Calculated properties

MgMnAu2 (P4/mmm), (110) surface, 6.8 Å film; r2SCAN; surface energy 0.98 J m⁻²
NbRu3Ni2Al4 (Amm2), neutral missing Al atom (VAl) (next to 6 Al, 2 Ni and 6 Ru), 40-atom cell; vdW-DF-cx; electronic DOS in a window of about ±0.4 eV centered on the Fermi energy 0.457 states/eV per atom